Computed values

## W(CH3) on Si-terminated tetragonal WSi2(112)
rev-vdW-DF2 results
shortest W-Si distance (adsorbate W, surface Si): 2.49 Å
minimum W(ads)-W(surf) bond distance: 3.23 Å
W-C bond length of the adsorbed species: 2.12 Å
maximum C-H bond length within the adsorbate: 1.11 Å